Calculated properties

With revPBE, we obtain for Bi at the Hf position (site 1 of 2) in ordered Hf₀.₇₅Zr₀.₂₅O₂ in No. 25 (sublattice concentration 1/6) (remark: doubtful: it includes the strain energy of another functional's geometry) a substitution energy E_sub of 8.57 eV.